Computed values

1. monoclinic zirconium dioxide, germanium-calcium pair (Ge(Zr)–Ca(Zr)), minimum-energy configuration at every charge state: DFT-HSE06 (remark: the pair may not be bound; not checked against measurements) lowest eigenvalue of the elastic dipole tensor in charge state -4, with the Fermi level at the VBM (positive for lattice expansion) 11.5 eV, intermediate principal double-force moment of the defect (elastic dipole, positive = expansive), charge -4, Fermi level at the top of the valence band 21.3 eV, largest eigenvalue of the defect force-dipole tensor at charge -4, with the Fermi level at the valence band edge (positive when the defect expands the lattice) 35.5 eV
2. 4H-SiC (P63mc), Be on Si's site next to Sc on Si's site, 4H polytype, charge 0, spin 1/2, on the quasi-cubic site of Si and the quasi-cubic site of Si, about C1 symmetry, nucleus: Be with 4 C at 1.76 to 1.91 Å, part of the defect, 1.91 Å from the atom with the most spin: r2SCAN on HSE06 geometries isotropic ⁹Be HFCC a_iso 0.50 MHz, axial hyperfine constant (A∥ − a_iso)/2 of the ⁹Be nucleus -1.58 MHz, atomic spin population (Voronoi partitioning) 0.104 electrons
3. gas-phase reaction Mo(CO)5(CNMe) → Mo(CO)5 + CNMe, CNMe: methyl isocyanide: a collision-limit estimate on CCSD(T)//PBE0-D3(BJ) (remark: not checked against measurements) log10 k∞ (s⁻¹), upper bound, 200 °C -2.3, log10 k∞ (s⁻¹), upper bound, 300 °C 1.3, log10 k∞ (s⁻¹), upper bound, 400 °C 3.7
4. inward diffusion of H at the Rh(100) surface, the most weakly bound atom of an adsorbed layer of 10.4 H atoms/nm² (6 per cell), with the others left on the surface, from its most stable site on the surface to that up to 2.15 Å deep: r2SCAN+rVV10 on rescaled rev-vdW-DF2 geometries (remark: not checked against measurements; the saddle leads to a state with another adatom moved) overall energy barrier without zero-point correction 1.13 eV
5. aqueous conversion of [Ru(NH3)2(H2O)4]⁴⁺ (octahedral, triplet) to [Ru(NH3)2(H2O)5]⁴⁺ (capped trigonal prismatic, singlet), liquid water as the balancing species: LC-ωPBE-D3(BJ)/SMD//B3LYP-D4 with no outer waters (remark: not checked against measurements) standard ΔG at 25 °C 61.7 kJ mol⁻¹
6. α-cristobalite SiO2(101) with a single-silanol density of 4.9 nm⁻², reaction O-SiF3* + H2O → O-SiF2(OH)* + HF (co-reactant's ligand exchange; following O-H* + SiF4 → O-SiF3* + HF; the grafted Si is bonded to one O of the surface), 1.63 nm² surface cell: r2SCAN+rVV10 (remark: this method missed its lab check on barriers; a higher saddle may lie on the way) ΔE‡ relative to the adsorbed reactants 0.75 eV, E(TS) − E(separated reactants) 0.00 eV, reverse barrier height measured from the adsorbed product state 0.58 eV, overall activation energy (maximum energy increase from any state to any later state, including desorption) 0.90 eV
7. Al(N(CH3)3) adsorbed on Al-terminated NiAl(100): rev-vdW-DF2 work function change upon adsorption at one adsorbate per 1.0 nm² -1.57 eV, highest harmonic wavenumber of the adsorbate 3037 1/cm
8. a vacancy of S beside a vacancy of S across the layer in free-standing monolayer SnS (puckered): DFT-HSE06 (remark: an unsure charge correction; a charge is only barely stable; such values missed their lab check) ε(2-/-) − Ev 1.78 eV, Ec − ε(2-/-) 0.45 eV, (-1/-2) charge transition level relative to the vacuum level -3.43 eV